Computed values

DFT-r2SCAN predicts that the (001) face of lanthanum platinum copper silicide (La$_{2}$Pt$_{3}$CuSi$_{4}$) (space group P$\bar{4}$m2) (terminated by a half-occupied layer of La, with Pt beneath) has an E$_{vac}$ − E$_{F}$ of 2.17 eV.